Computed values

When MgPdZn2 (space group P4/mmm) is calculated with r²SCAN, the resistivity–mean free path product in the basal plane is 7.715 10⁻¹⁶ Ω m² and the ρλ along the c-axis is 10.13 10⁻¹⁶ Ω m². When AlZr2Ti (space group P4/mmm) is calculated with r²SCAN, the resistivity–mean free path product in the basal plane is 8.089 10⁻¹⁶ Ω m² and the ρλ along the c-axis is 13.95 10⁻¹⁶ Ω m².